First-principles data

Formula & Symmetry & Case & Theory & Density of states within about 0.2 eV of the Fermi energy [states/eV per atom] \\
\hline
Ta & Im-3m & (111) surface, 9.6 Å film & DFT (LDA) & 1.166 \\
Ti3N2 & R-3c & - & WC & 0.426 \\